compound & space group & case & method & remark & result \\
\hline
MoF$_5$* → MoF$_4$* + F* on Mo(110) precovered with 14.3 Zn/nm² & - & 1.12 nm² cell & harmonic transition-state theory on optB88-vdW//rev-vdW-DF2 & the same calculation in rev-vdW-DF2 missed its lab check on clean surfaces' barriers; the barrier may be too high, as the path starts above the reactants' lowest state; may be too fast, as any rise to the separated fragments isn't counted & log10 of the rate constant of the forward reaction in s⁻¹ at 200 °C 10.6; log10 of the rate constant of the forward reaction in s⁻¹ at 300 °C 11.1; log10 of the rate constant of the forward reaction in s⁻¹ at 400 °C 11.5; reactive sticking coefficient at 300 °C (log10) 0.0 \\
SiH3(NMe2) adsorbed on InP(100)-(2×2), ending in P dimers with one H each & - & coverage 0.72 per nm², intact & ωB97M-V//r2SCAN+rVV10 & not checked against measurements & electronic adsorption energy ΔE$_{ads}$, exothermic negative -0.60 eV \\
amorphous indium gallium zinc oxide (In:Ga:Zn = 3:1:2 in atomic ratio) with interstitial oxygen & - & at a site where it rests at charge 0 as a peroxide ion, with O bonded to Zn at 1.93 Å, In at 2.44 Å, and O bonded to In at 2.27 Å, In at 2.31 Å, In at 2.32 Å & HISS & a learned potential made the glass; not checked against measurements, and a related check on crystals missed; a single hole may be bound too weakly; one site in one model; includes a lasting rearrangement of the glass; a lower form of another sort isn't counted & acceptor level (0/1-) below E$_c$ 1.09 eV; double acceptor level (1-/2-) below E$_c$ 1.90 eV; acceptor level (0/1-) above E$_v$ 2.09 eV; double acceptor level (1-/2-) above E$_v$ 1.29 eV \\
clean (111) surface of aluminum & - & C atom (in C2H6Al; bonded to 3 H and Al; one of 2 alike) of the adsorbed product of the step AlMe3 → AlMe2* + Me*, coverage 0.91 per nm² & r2SCAN ΔSCF on r2SCAN+rVV10 geometries & not checked against measurements; the product may have lower forms & vacuum-referenced C 1s BE shift (adsorbate-free substrate's work function added) from the vapor-phase AlMe3 value for C with bonds to 3 H and Al -2.06 eV; initial-state part of the C 1s shift (relative to C bonded to 3 H and Al in gaseous AlMe3, after adding the adsorbate-free surface's work function) 0.22 eV; final-state (screening) part of the C 1s shift (relative to C bonded to 3 H and Al in gaseous AlMe3, after adding the adsorbate-free surface's work function) -2.28 eV \\
4H-SiC & P6$_3$mc & defect pair of a C antisite on the Si site and a P substitutional on Si (CSi–PSi), 4H polytype, charge -1, on the Si site with 4 C at 1.88 to 1.89 Å & r2SCAN & such values missed their lab check & C 1s initial-state CLS (binding-energy scale, perfect-crystal reference) of one atom at a distance of 3.6 Å from the defect centre 0.22 eV; initial-state Si 2p BE shift vs. the perfect crystal (avg. of 2 atoms, 3.7 Å from defect center) -0.60 eV; C 1s initial-state CLS (binding-energy scale, perfect-crystal reference) of one atom at a distance of 4.2 Å from the defect centre -0.56 eV; Si 2p initial-state CLS (binding-energy scale, perfect-crystal reference) of one atom at a distance of 4.2 Å from the defect centre -0.57 eV; C 1s initial-state CLS (binding-energy scale, perfect-crystal reference) of one atom at a distance of 4.7 Å from the defect centre -0.56 eV \\
α-quartz SiO$_2$(10$\bar{1}$0) with 7.6 vicinal OH/nm² & - & In atom (in C2H6In; bonded to 2 C, and to 2 O of the surface) of the adsorbed product of the step O-H* + InMe3 → O-InMe2* + CH4, coverage 0.76 per nm² & PBEsol ΔSCF on r2SCAN+rVV10 geometries & not checked against measurements; the product may have lower forms & core-level shift (CLS) of In 3d5/2 relative to indium coordinated by 3 C in a free trimethylindium molecule 0.03 eV \\
TaN & P$\bar{6}$m2 & decohesion at a (10$\bar{1}$0) layer of platinum atoms substituting for tantalum, WC-type structure, 2.95 Pt per nm² or 1 per 4 primitive cells of the plane, neutral cell, cut between atomic planes 1.70 Å apart, with N outermost on one side and Ta on the other & PBEsol on rescaled r2SCAN geometries & not checked against measurements; may be of another magnetic state; the clean faces are a reconstruction, which may need heat to form & segregation energy per Pt atom from the bulk to the relaxed fracture surface (negative for an embrittler) -1.26 eV; relative change in relaxed cleavage energy compared with the pristine crystal -14.3 %; Griffith work of fracture after relaxation (both fracture surfaces together) 3.60 J m-2 \\
cubic Y2O3 & Ia-3 & Cu on Y's site, charge +2, spin 1, on the Y site with 6 O at a mean 2.28 Å, about C1 symmetry, nucleus: O with 1 Cu at 1.90 Å and 3 Y at 2.30 to 2.51 Å, 2.94 Å from the atom with the most spin & HSE06 & a lower, rearranged state exists & atomic p spin population ρ$_p$ (PAW sphere) 0.031 electrons \\